{"compound": "calcium scandium oxide (Ca7Sc2O10)", "space_group": "P-1", "method": "r²SCAN", "ρ_calc [g cm⁻³]": 3.40, "cohesive energy per atom [eV atom⁻¹]": 6.04}